Computed values

According to DFT (LDA), a Ca(Ru) (q = 0) center in Ca2RuZn3 (R-3m, No. 166) (pure-element reservoirs, 24-atom supercell) (remark: doubtful: it includes the strain energy of another functional's geometry) has a defect formation energy of 1.1 eV. According to DFT (r2SCAN), a Zr(Sn) (q = 0) center (6-fold site) in ZrCuSn (P31m, No. 157) (pure-element reservoirs, 27-atom supercell) has a defect formation energy of 1.9 eV.